We ran phonons alone in PBEsol, at 300 K on PtCd2 [P4/mmm] and found that its 300 K mean free path of conduction electrons is 21.7 nm.
When PdCd [P4/mmm, no. 123] is calculated with phonons alone in PBEsol, at 300 K, the 300 K mean free path of conduction electrons is 38.4 nm.